DFT results

Crystal  Space group  Case  expt.  Theory  Remark  Result
ordered Hg0.5Cd0.5S0.5Te0.5  R3m, #160  -  -  PET-OMAD-S (machine-learned potential)  -  average volume per atom 29.5 A^3/atom
CoCu3  Cmmm, #65  -  -  SevenNet-0 (machine-learned potential)  -  minimum optical phonon frequency ω_min at the Γ point (imaginary modes negative) -64.70 cm-1
ordered Sn0.5Ge0.5Se0.25S0.5Te0.25  Pm, #6  Pm atomic arrangement with 67% mixed pairs  -  WC  -  theoretical VBM–CBM gap 0.28 eV
ordered CdS0.6Se0.4  R3m, #160  biaxially strained by -1% in the (0001) plane  -  Stillinger-Weber (force field)  without LO-TO splitting  top zone-centre optical mode 375 cm-1
L12 PtNi3  -  at the lattice parameters of PtCu3  unstrained PtNi3 (Cu3Au type (L1_2), ordered, Pm-3m): saturation moment per atom = 0.38 μB (annealed, ordered; extrapolated to 0 K)  PBEsol  -  net magnetic moment μ 0.62 μB/atom
LaScTa2O8  Cm, #8  uniaxially strained by -0.75% along [001]  -  PBE  -  theoretical VBM–CBM gap 3.36 eV
Si4GeC3  Cm  +1.5% uniaxial strain along [010]  -  MACE-MPA-0 (machine-learned potential)  -  total energy per atom referenced to zero strain 1.874 meV/atom; uniaxial stress σ (positive in tension) 3.084 GPa
ordered Ta0.5Nb0.5N  P3m1, #156  -  -  PBE  -  average volume per atom 13.2 A^3/atom
La2FeAlO6  Fm-3m, #225  -  -  PBEsol  doubtful  average volume per atom 10.7 A^3/atom
NbC  F-43m  -  -  PBEsol  -  near-Fermi-level density of states (DOS, window half-width ≈ 0.2 eV) 0.491 states/eV per atom; mean carrier speed at the Fermi energy 5.411 10⁵ m/s; ΔE relative to the B1 phase 667.5 meV/atom
ordered Ga0.8Al0.2As  Cm, #8  uniaxially strained by -1% along [010]  -  GFN1-xTB (tight binding)  -  average volume per atom 23.4 A^3/atom
MgZnCl4  P2/m  -  -  PBEsol+D3  doubtful  hole effective mass (harmonic mean over directions) 1.112 m_e